Within r2SCAN+rVV10, C7H7BrSe (#33) is found to have a mean net atomic charge of C from Bader analysis of -0.09 e, a mean net atomic charge of H from Bader analysis of 0.07 e, a mean net atomic charge of Se from Bader analysis of 0.26 e and a mean net atomic charge of Br from Bader analysis of -0.11 e. Cs2Rb3F5 (#12) was studied in r2SCAN, where its mean net atomic charge of Cs from Bader analysis equals 0.90 e, its mean net atomic charge of Rb from Bader analysis equals 0.88 e and its mean net atomic charge of F from Bader analysis equals -0.88 e. ScMnZn11 (#12) was studied in r2SCAN, where its mean net atomic charge of Sc from Bader analysis equals 1.54 e, its mean net atomic charge of Mn from Bader analysis equals 0.28 e and its mean net atomic charge of Zn from Bader analysis equals -0.16 e. Cu2CoTe3 (C2/m) was studied in r2SCAN, where its mean net atomic charge of Cu from Bader analysis equals 0.18 e, its mean net atomic charge of Co from Bader analysis equals 0.24 e and its mean net atomic charge of Te from Bader analysis equals -0.20 e. Within r2SCAN, Sc3RhO (I4/mcm) is found to have a mean net atomic charge of Sc from Bader analysis of 1.47 e, a mean net atomic charge of Rh from Bader analysis of -2.87 e and a mean net atomic charge of O from Bader analysis of -1.54 e. Within r2SCAN+U+rVV10, CaMn3Cl8 (R-3m) is found to have a mean net atomic charge of Ca from Bader analysis of 1.58 e, a mean net atomic charge of Mn from Bader analysis of 1.45 e and a mean net atomic charge of Cl from Bader analysis of -0.74 e. Y3Sc (#44) was studied in r2SCAN, where its mean net atomic charge of Sc from Bader analysis equals -0.36 e. Within r2SCAN, HfZrNiP (P21/m) is found to have a mean net atomic charge of Hf from Bader analysis of 1.56 e, a mean net atomic charge of Zr from Bader analysis of 1.47 e, a mean net atomic charge of Ni from Bader analysis of -1.36 e and a mean net atomic charge of P from Bader analysis of -1.66 e. Within r2SCAN+U, FePa(PO4)2 (#2) is found to have a mean net atomic charge of Fe from Bader analysis of 1.60 e, a mean net atomic charge of Pa from Bader analysis of 2.81 e, a mean net atomic charge of P from Bader analysis of 3.89 e and a mean net atomic charge of O from Bader analysis of -1.52 e. Within r2SCAN, NbRh4Pt4 (#139) is found to have a mean net atomic charge of Nb from Bader analysis of 1.65 e, a mean net atomic charge of Rh from Bader analysis of -0.05 e and a mean net atomic charge of Pt from Bader analysis of -0.36 e. Within r2SCAN, delta1-LiZnPO4 is found to have a mean net atomic charge of Li from Bader analysis of 0.91 e, a mean net atomic charge of Zn from Bader analysis of 1.39 e, a mean net atomic charge of P from Bader analysis of 3.88 e and a mean net atomic charge of O from Bader analysis of -1.54 e. Within r2SCAN, LaRh4Se8 (R-3m) is found to have a mean net atomic charge of La from Bader analysis of 1.81 e, a mean net atomic charge of Rh from Bader analysis of 0.35 e and a mean net atomic charge of Se from Bader analysis of -0.40 e. La3AmO7 (Cmcm) was studied in r2SCAN, where its mean net atomic charge of La from Bader analysis equals 2.15 e, its mean net atomic charge of Am from Bader analysis equals 2.42 e and its mean net atomic charge of O from Bader analysis equals -1.27 e. Within r2SCAN+rVV10, Sr4Ga2Bi5 (#10) is found to have a mean net atomic charge of Sr from Bader analysis of 1.39 e, a mean net atomic charge of Ga from Bader analysis of -0.47 e and a mean net atomic charge of Bi from Bader analysis of -0.92 e. Ra2PaAs3 (#12) was studied in r2SCAN+rVV10, where its mean net atomic charge of Ra from Bader analysis equals 1.34 e, its mean net atomic charge of Pa from Bader analysis equals 1.92 e and its mean net atomic charge of As from Bader analysis equals -1.53 e. Ti3IrAl2C (#227) was studied in r2SCAN, where its mean net atomic charge of Ti from Bader analysis equals 1.41 e, its mean net atomic charge of Ir from Bader analysis equals -4.34 e, its mean net atomic charge of Al from Bader analysis equals 1.15 e and its mean net atomic charge of C from Bader analysis equals -2.18 e. Within r2SCAN+rVV10, SnSbSe3 (#160) is found to have a mean net atomic charge of Sn from Bader analysis of 1.05 e, a mean net atomic charge of Sb from Bader analysis of 0.97 e and a mean net atomic charge of Se from Bader analysis of -0.67 e. Within r2SCAN+rVV10, RbKCdCl4 (I4mm) is found to have a mean net atomic charge of Rb from Bader analysis of 0.88 e, a mean net atomic charge of K from Bader analysis of 0.89 e, a mean net atomic charge of Cd from Bader analysis of 1.22 e and a mean net atomic charge of Cl from Bader analysis of -0.75 e. Within r2SCAN+U, MnP2O7 (#2) is found to have a mean net atomic charge of Mn from Bader analysis of 2.17 e, a mean net atomic charge of P from Bader analysis of 3.89 e and a mean net atomic charge of O from Bader analysis of -1.42 e. BaMgZn2F8 (#2) was studied in r2SCAN, where its mean net atomic charge of Ba from Bader analysis equals 1.75 e, its mean net atomic charge of Mg from Bader analysis equals 1.80 e, its mean net atomic charge of Zn from Bader analysis equals 1.49 e and its mean net atomic charge of F from Bader analysis equals -0.82 e. Within r2SCAN, CoNiGe2 (#26) is found to have a mean net atomic charge of Co from Bader analysis of -0.14 e, a mean net atomic charge of Ni from Bader analysis of -0.17 e and a mean net atomic charge of Ge from Bader analysis of 0.15 e. Sc4Pt2Cu (#166) was studied in r2SCAN, where its mean net atomic charge of Sc from Bader analysis equals 1.56 e, its mean net atomic charge of Pt from Bader analysis equals -2.67 e and its mean net atomic charge of Cu from Bader analysis equals -0.92 e. Ni2Ru2Rh (C2/m) was studied in r2SCAN, where its mean net atomic charge of Ni from Bader analysis equals 0.06 e, its mean net atomic charge of Ru from Bader analysis equals 0.05 e and its mean net atomic charge of Rh from Bader analysis equals -0.22 e. Within r2SCAN, Cr3GeN (#115) is found to have a mean net atomic charge of Cr from Bader analysis of 0.90 e, a mean net atomic charge of Ge from Bader analysis of -0.99 e and a mean net atomic charge of N from Bader analysis of -1.72 e. cubic perovskite BaZrO3 was studied in r2SCAN, where its mean net atomic charge of Ba from Bader analysis equals 1.58 e, its mean net atomic charge of Zr from Bader analysis equals 2.64 e and its mean net atomic charge of O from Bader analysis equals -1.41 e. HfRuIrIn (#216) was studied in r2SCAN, where its mean net atomic charge of Hf from Bader analysis equals 1.75 e, its mean net atomic charge of Ru from Bader analysis equals -0.82 e, its mean net atomic charge of Ir from Bader analysis equals -1.53 e and its mean net atomic charge of In from Bader analysis equals 0.60 e. C15H15NO (#4) was studied in r2SCAN+rVV10, where its mean net atomic charge of C from Bader analysis equals 0.03 e, its mean net atomic charge of H from Bader analysis equals 0.12 e, its mean net atomic charge of O from Bader analysis equals -1.20 e and its mean net atomic charge of N from Bader analysis equals -1.04 e. Within r2SCAN+rVV10, CdUO2(TeO3)2 (C2/m) is found to have a mean net atomic charge of Cd from Bader analysis of 1.40 e, a mean net atomic charge of U from Bader analysis of 3.06 e, a mean net atomic charge of Te from Bader analysis of 2.37 e and a mean net atomic charge of O from Bader analysis of -1.15 e. Within r2SCAN+rVV10, C8H16Cl2O4Pu (#2) is found to have a mean net atomic charge of Pu from Bader analysis of 2.67 e, a mean net atomic charge of H from Bader analysis of 0.04 e, a mean net atomic charge of C from Bader analysis of 0.21 e, a mean net atomic charge of O from Bader analysis of -0.94 e and a mean net atomic charge of Cl from Bader analysis of -0.65 e. Within r2SCAN, Fe3Al (I4/mmm) is found to have a mean net atomic charge of Fe from Bader analysis of -0.47 e and a mean net atomic charge of Al from Bader analysis of 1.40 e. Zr2NiRh5 (#55) was studied in r2SCAN, where its mean net atomic charge of Zr from Bader analysis equals 1.73 e, its mean net atomic charge of Ni from Bader analysis equals -0.25 e and its mean net atomic charge of Rh from Bader analysis equals -0.64 e. Within r2SCAN, CaGaTeO5 (#15) is found to have a mean net atomic charge of Ca from Bader analysis of 1.66 e, a mean net atomic charge of Ga from Bader analysis of 1.92 e, a mean net atomic charge of Te from Bader analysis of 2.90 e and a mean net atomic charge of O from Bader analysis of -1.29 e.